Computed values

We ran transition-state theory on rev-vdW-DF2//r2SCAN+rVV10 on the reaction [C4H10N]* + MoCl5 → Cl* + [C4H10N]MoCl4* at a full inhibitor layer of butylamine (bound by BuNH2 → C4H10N* + ½ H2; 6.1 per nm²), less one molecule per cell, on bare W(110) slab (at a gas pressure of 10 Pa, in a 1.48 nm² simulation cell) (remark: not checked against measurements; from a constrained structure, not a true saddle; the rate leaves out the wait in a deeper state, so may be far too fast; the top may be a constrained point on the way into the layer; with estimated vibrations) and found that its log10 of the back-reaction rate constant in s⁻¹ at 400 °C is -3.0 and its log10 of the reaction probability at 400 °C is -1.9.